WC predicts that YScZn$_6$ (space group P4/mmm) has a volume of 16.6 Å³ per atom. optPBE-vdW gives Mn$_2$As$_2$O$_7$ (space group C2/m) (FM state) (remark: doubtful: it includes the strain energy of another functional's geometry) an energy of formation of -1.43 eV per atom. optB88-vdW predicts that rutile TaO$_2$ (-3.6% biaxial strain parallel to (110)) has a density of states within about 0.2 eV of the Fermi level of 0.330 states/eV per atom. GW (G0W0@HSE06) gives MgAl2GeO6 (space group P-3m1) (-1.6% biaxial strain in the (0001) plane) a computed smallest direct gap of 3.764 eV.